Q: What does DFT-r2SCAN give for Sr5Bi3O12 (P-1)?
A: The magnetic moment is 0.00 μB/atom.

Task: estimate the DFT-r2SCAN result for Al4Rh6CsTe2 (P4/mmm, tetragonal).
Answer: magnetic moment 0.00 μB/atom